DFT results

At the HSE06 on r2SCAN+rVV10 geometries level, PtSSe (S-Pt-Se upward) on ZrS2, AbC BaC stacked heterobilayer (stacking sequence read from the bottom up, capital letters denote anions, lattice-matched by strain) (remark: not checked against measurements) shows a calculated band gap of 1.45 eV.
At the HSE06 on r2SCAN+rVV10 geometries level, an antiparallel-oriented InS bilayer (GaSe-type), AbbA-CbbC (site letters run upward through the stack, cations lowercase and anions uppercase) (remark: not checked against measurements) shows a calculated band gap of 2.28 eV.
According to DD-PBE0 on r2SCAN+rVV10 geometries, a SrTiO3/CaTiO3 superlattice (perovskite structure, (110) orientation) (3 and 1 cation planes in turn, stress-free, space group Pnc2) (remark: not checked against measurements) has a calculated band gap of 3.59 eV.
At the HSE06 on r2SCAN+rVV10 geometries level, zinc blende AlN co-doped with 8.33% Li and 16.7% Hf on the cation sites (σ = 0, single SQS configuration, Al36Hf8Li4N48) (remark: this method missed its lab check) shows a calculated band gap (counting any defect levels) of 1.59 eV.
At the HSE level, polar orthorhombic (Pca21) Hf0.25Zr0.75O2 with Si on 6.25% of the cation sites (σ = 0, single SQS configuration, Zr23Hf7Si2O64) (remark: not checked against measurements; the polar phase is strongly distorted; a more distorted form of the stress-free polar phase is lower) shows a calculated band gap (counting any defect levels) of 5.63 eV.
At the HSE06 on r2SCAN+rVV10 geometries level, 2D Sn2SeTe (SnS prototype), top Sn+Se, bottom Sn+Te (polar initial guess, then relaxed) (remark: not checked against measurements) shows a calculated band gap of 1.21 eV.
At the r²SCAN level, Sr:Hf0.25Zr0.75O2 in the antipolar Pbca phase, 6.25 cation% Sr, with compensating V_O on 3.12% of O sites (σ = 0, single SQS configuration, Zr23Hf7Sr2O62) (remark: not checked against measurements) shows a calculated band gap (counting any defect levels) of 4.24 eV.
According to DD-PBE0 on r2SCAN+rVV10 geometries, a BaTiO3/CaTiO3 superlattice (perovskite structure, (110) orientation) (1:1 layering, zero stress, Amm2) (remark: not checked against measurements; functionals give different forms of the perovskite cell) has a calculated band gap of 3.77 eV.
At the LDA level, zinc blende GaN co-doped with 25% Sr and 25% Ti on the cation sites (σ = 0, single SQS configuration, Ga24Sr12Ti12N48) (remark: the same calculation in HSE06 missed its lab check) shows a calculated band gap (counting any defect levels) of 0.77 eV.
At the HSE06 on r2SCAN+rVV10 geometries level, wurtzite AlN with Zn on 12.5% of the cation sites and W on 4.17% of the cation sites (stress-free, one quasi-random Al40Zn6W2N48 cell) (remark: this method missed its lab check) shows a calculated band gap (counting any defect levels) of 2.01 eV.
According to LDA, wurtzite ZnO doped with 25% Ca on the cation sites ((0001) film, equibiaxial strain -2%, one SQS realization, cell contents Zn36Ca12O48) (remark: the same calculation in HSE06 missed its lab check) has a calculated band gap (counting any defect levels) of 1.50 eV.
At the r²SCAN level, polar orthorhombic (Pca21) Hf0.75Zr0.25O2 with Si on 6.25% of the cation sites (σ = 0, single SQS configuration, Hf23Zr7Si2O64) (remark: not checked against measurements) shows a calculated band gap (counting any defect levels) of 4.73 eV.